First-principles data

- reaction Ti(N(CH3)2)2Cl2* → Ti(CH3NCH2)(N(CH3)2)Cl2* + H* on Al-terminated Al3Ti(110) precovered with 8.6 Cl per nm², 1.4 nm² cell: rev-vdW-DF2 (remark: this method missed its lab check on clean surfaces' barriers; the surface itself rearranges; may include a further rebuilding of the surface; the layer is metastable; it binds differently on the clean surface) transition-state energy relative to that on the clean surface, both referenced to the gas phase 1.25 eV
- gaseous H2S2, name: disulfane: binary-encounter-Bethe (BEB) theory on G0W0 levels//ωB97X-D3(BJ) (remark: not checked against measurements) Maxwell-averaged electron ionisation rate coefficient ⟨σv⟩ at Te = 2 eV 3.1e-16 m³/s, Maxwell-averaged electron ionisation rate coefficient ⟨σv⟩ at Te = 3 eV 2.4e-15 m³/s, Maxwell-averaged electron ionisation rate coefficient ⟨σv⟩ at Te = 5 eV 1.4e-14 m³/s, Maxwell-averaged electron ionisation rate coefficient ⟨σv⟩ at Te = 10 eV 6.8e-14 m³/s